According to DFT (r2SCAN), Au6In5Bi in R32 (remark: doubtful) has a mixing energy relative to AuBi and AuIn in the P63/mmc structure of -2.628 meV atom⁻¹.